First-principles data

[r2SCAN] ZnTe:Na (F-43m, N_Na = 2.8×10²⁰ cm⁻³, 1.56% of Zn sites), charge-neutral periodic doping, cell fixed to the undoped r2SCAN+rVV10 lattice, dopant site symmetry -43m (remark: not checked against measurements): mean Na nearest-neighbour bond length = 2.837 Å, distance of Na from the ideal lattice position = 0.00 Å, mean undoped-host bond length at the substitution site = 2.633 Å